Calculated properties

ordered ZnTe<sub>0.2</sub>Se<sub>0.8</sub> [No. 82], (312) slab
functional: LDA
surface formation energy: 0.5 J m-2

TaRuP [No. 62], (210) slab
functional: r²SCAN
surface formation energy: 2.1 J m-2